Simulation summary

Calculations on a manganese substitutional on copper (Mn<sub>Cu</sub>) in CuAl<sub>2</sub> in I4/mcm, No. 140 with RPBE (remark: not checked against measurements; it's magnetic in only some functionals) yield a defect formation energy relative to the lowest-energy Mn site at the Cu-rich limit where a native defect becomes spontaneous of 0.33 eV, a defect formation energy relative to the lowest-energy Mn site at the Al-rich limit where a native defect becomes spontaneous of 0.00 eV and an E<sub>f</sub> − E<sub>f</sub>,min for Mn sites at mid-range chemical potentials of 0.00 eV.
With RPBE, we obtain for a manganese substitutional on cobalt (Mn<sub>Co</sub>) in CoSi<sub>2</sub> in Fm-3m, No. 225 (remark: not checked against measurements) a defect formation energy relative to the lowest-energy Mn site at the Co-rich limit where a native defect becomes spontaneous of 1.24 eV, a defect formation energy relative to the lowest-energy Mn site at the Si-rich limit where a native defect becomes spontaneous of 0.33 eV and an E<sub>f</sub> − E<sub>f</sub>,min for Mn sites at mid-range chemical potentials of 0.79 eV.
With r²SCAN, we obtain for a manganese substitutional on silicon (Mn<sub>Si</sub>) in MoSi<sub>2</sub> in I4/mmm, No. 139 (remark: not checked against measurements) a defect formation energy relative to the lowest-energy Mn site at the Mo-rich limit where a native defect becomes spontaneous of 0.00 eV, a defect formation energy relative to the lowest-energy Mn site at the Si-rich limit where a native defect becomes spontaneous of 5.26 eV and an E<sub>f</sub> − E<sub>f</sub>,min for Mn sites at mid-range chemical potentials of 0.83 eV.
Calculations on a manganese substitutional on aluminum (Mn<sub>Al</sub>) in NiAl in Pm-3m, No. 221 with r²SCAN (remark: not checked against measurements) yield a defect formation energy relative to the lowest-energy Mn site at the Ni-rich limit where a native defect becomes spontaneous of 0.00 eV, a defect formation energy relative to the lowest-energy Mn site at the Al-rich limit where a native defect becomes spontaneous of 0.43 eV and an E<sub>f</sub> − E<sub>f</sub>,min for Mn sites at mid-range chemical potentials of 0.00 eV.
With GGA-PBEsol, we obtain for a manganese substitutional on scandium (Mn<sub>Sc</sub>) in Al<sub>3</sub>Sc in Pm-3m, No. 221 (remark: not checked against measurements) a defect formation energy relative to the lowest-energy Mn site at the Al-rich limit where a native defect becomes spontaneous of 0.00 eV, a defect formation energy relative to the lowest-energy Mn site at the Sc-rich limit where a native defect becomes spontaneous of 2.15 eV and an E<sub>f</sub> − E<sub>f</sub>,min for Mn sites at mid-range chemical potentials of 0.46 eV.